Simulation summary

[r2SCAN] YRu2O6 (No. 162), neutral Va(O): total magnetic moment change ΔM upon vacancy formation = 0.04 Bohr magnetons
[r2SCAN+rVV10] MgZn2O3 (No. 36), neutral Va(Zn): total magnetic moment change ΔM upon vacancy formation = 2 Bohr magnetons
[r2SCAN] Fe3Ir (No. 225), neutral Va(Fe): total magnetic moment change ΔM upon vacancy formation = -2.18 Bohr magnetons
[r2SCAN+rVV10] Cd4ZnTe5 (No. 160), neutral Va(Zn): total magnetic moment change ΔM upon vacancy formation = 0.00 Bohr magnetons
[r2SCAN] SnMoO4 (No. 109), neutral Va(O): total magnetic moment change ΔM upon vacancy formation = 0.00 Bohr magnetons
[r2SCAN+rVV10] Tl3AgTe2 (No. 14), neutral Va(Tl): total magnetic moment change ΔM upon vacancy formation = 0.00 Bohr magnetons
[r2SCAN+rVV10] Ag2Al2Te3Se (No. 5), neutral Va(Ag): total magnetic moment change ΔM upon vacancy formation = 0.00 Bohr magnetons
[r2SCAN] SrPdSi (No. 198), neutral Va(Sr): total magnetic moment change ΔM upon vacancy formation = 0.00 Bohr magnetons
[r2SCAN+rVV10] Pt3Ge4IrSe4 (No. 1), neutral Va(Se): total magnetic moment change ΔM upon vacancy formation = 0.00 Bohr magnetons
[r2SCAN] LaMg2Ag4 (No. 139), neutral Va(La): total magnetic moment change ΔM upon vacancy formation = 0.00 Bohr magnetons
[r2SCAN] Ba2W2N5 (No. 12), neutral Va(Ba): total magnetic moment change ΔM upon vacancy formation = 0.00 Bohr magnetons
[r2SCAN] HgCd2O3 (R-3m), neutral O vacancy: total magnetic moment change ΔM upon vacancy formation = 0.00 Bohr magnetons
[r2SCAN+rVV10] La5RuTe4 (No. 87), neutral Va(La): total magnetic moment change ΔM upon vacancy formation = 0.00 Bohr magnetons
[r2SCAN+rVV10] Cs2HgTe (No. 225), neutral Va(Hg): total magnetic moment change ΔM upon vacancy formation = 0.00 Bohr magnetons
[r2SCAN] Li2CdTiO4 (No. 91), neutral Va(O): total magnetic moment change ΔM upon vacancy formation = 0.00 Bohr magnetons
[r2SCAN] PdO2 (No. 164), neutral Va(O): total magnetic moment change ΔM upon vacancy formation = 0.00 Bohr magnetons